Computed values

rev-vdW-DF2 predicts that a Bi-for-Pt substitution (BiPt) in TiPtSe2Te2 (P-3m1, no. 164) (substituted fraction x = 1/4) has a substitution energy of 1.98 eV.

r2SCAN predicts that Hf3Co2RuB3 (Amm2, no. 38) (remark: doubtful: the average over energy may be far from the value at the Fermi level itself, and can even change the other way) has a DOS within ~0.4 eV of E_F of 0.350 states/eV per atom.

HSEsol gives a sheet of CdCl2-type CdBr2 (R-3m) (2 layers) an ionisation energy of 8.09 eV.

PBEsol predicts that ordered Ga0.2Al0.8As (Imm2, no. 44) has a lowest optical phonon frequency at Γ (imaginary shown as negative) of 66.17 cm^-1.

PBEsol predicts that the (100) surface of In4GaPAs4 (I-4m2) (6.3 Å film) has a surface energy γ of 0.63 J/m2.

PBE predicts that CoPt2Ni(110) surface (Pmmm, no. 47) (film thickness 4.3 Å) (remark: doubtful: it includes the strain energy of another functional's geometry) has a surface energy γ of 1.65 J/m2.

PBE+D3 predicts that ordered In0.25Ga0.75As0.75Sb0.25(010) surface (Cm, no. 8) (film thickness 10.4 Å) (remark: doubtful: it includes the strain energy of another functional's geometry) has a surface energy γ of 0.64 J/m2.

r²SCAN+rVV10 predicts that the (010) surface of InGaAlP3 (Imm2) (4.0 Å film) has an ionisation energy of 5.74 eV.

PBE predicts that a neutral N vacancy defect (Va_N) (4-fold site) in ScV4N5 (P4/mmm, no. 123) (30 atoms/cell) has a DOS within ~0.4 eV of E_F of 0.550 states/eV per atom, a spin polarization near the Fermi level of -3.64 %, a total magnetization of the cell of 1.016 Bohr magnetons and a largest local magnetic moment (spin contribution) of 0.103 Bohr magnetons.

LAK predicts that a neutral Ti vacancy defect (VTi) (next to 4 C and 2 N) in Ti4CN3 (P4/mmm, no. 123) (vs. pure elements, 32 atoms/cell) (remark: doubtful: it includes the strain energy of another functional's geometry) has an E_form of 4.87 eV.

r²SCAN+SOC predicts that the (110) surface of LaPtGe (I41md) (7.5 Å film) (remark: doubtful: it includes the strain energy of another functional's geometry) has a surface energy γ of 1.12 J/m2.

BLYP gives HfNb3Al2C2 (P3m1, no. 156) (remark: doubtful: it includes the strain energy of another functional's geometry) a formation energy of -0.62 eV atom⁻¹.